Computed values

compound; space group; system; lab value; theory; remark; result
Ga₄PAs₂Sb; P-42m; -; -; r²SCAN; -; "harmonic average of the effective mass of holes over crystal directions 0.109 m_0; arithmetic mean of the Voigt and Reuss shear moduli 45.34 GPa; Hill-averaged Young's modulus 111.7 GPa; elastic modulus C11 112.8 GPa; elastic modulus C12 47.81 GPa; elastic modulus C13 47.88 GPa"
Sn₃SSe₅; Cm; 2D sheet, 2-layer; -; rev-vdW-DF2; doubtful; ionization potential (IP) 6.1 eV
CoNiAl₂ (100) surface; I4/mmm; 10.1 Å thick; -; GGA-PBE; -; magnetic moment per atom 0.0 μB/atom
ferroelectric lithium tantalate (11-20) surface; R3c; 10.4 Å thick; -; GGA-PBE; -; "average distance from each atom to its closest neighbor 1.901 Å; height difference between the highest and lowest nuclei in the film 9.815 Å; shortest interatomic distance 1.797 Å"
Si₃Ge (010) surface; Cc; 10.0 Å thick hydrogen-passivated film; -; revPBE; -; theoretical minimum direct energy gap 0.230 eV
GeSiO₄; Cmmm; -; -; PET-MAD-S 1.6+D3(BJ) (machine-learned potential); -; V/N 8 A^3/atom
Na₄SeSO₈; F222; chlorine on the oxygen site (Cl_O) (4-fold site), 1-in-16 replacement; -; r2SCAN+D3(BJ)-ATM; doubtful: it includes the strain energy of another functional's geometry; substitutional energy 1.6 eV
zinc-blende ZnS (110) surface; -; 17.0 Å thick; bulk ZnS (cubic, F-43m): band gap = 3.68 eV (298 K); PBE0@PBE; -; theoretical minimum direct energy gap 4.262 eV
TiReSi; P-62m; -; -; r2SCAN+D3(BJ)-ATM; -; DOS near EF (about ±0.4 eV) 0.241 states/eV per atom
HfZrSe4; R-3m; -; -; MACE-MPA-0 (machine-learned potential); -; V/N 22 A^3/atom
AgCuAl₂ (11-20) surface; R3m; 7.2 Å thick; -; GGA-PBE; -; "average distance from each atom to its closest neighbor 2.586 Å; height difference between the highest and lowest nuclei in the film 5.859 Å; shortest interatomic distance 2.447 Å"
CoPd (11-20) surface; P-6m2; 5.3 Å thick; -; GGA-PBEsol; -; magnetic moment per atom 1.2 μB/atom
Li₃Al₂GaO₆ (010) surface; C2/m; 8.5 Å thick; -; vdW-DF-C09; -; theoretical minimum direct energy gap 3.413 eV
NaCl-type hafnium carbide; -; neutral interstitial nitrogen (Nᵢ), relative to the pure elements, supercell of 32 atoms; -; GGA-PBE; -; defect formation energy 3.3 eV
Al₄Sb₃Bi; Pmm2; -; -; GGA-PBEsol; -; "volumetric mass density 4.726 g/cm3; average distance from each atom to its closest neighbor 2.680 Å; unit cell dimension a 4.397 Å; unit cell dimension b 8.795 Å; cell length c 6.198 Å; average nearest-neighbor distance around Al (CN = 4) 2.690 Å"
In₂GaP₂As (010) surface; Imm2; 6.1 Å thick; -; GGA-PBE; -; E_vac − E_CBM 4.4 eV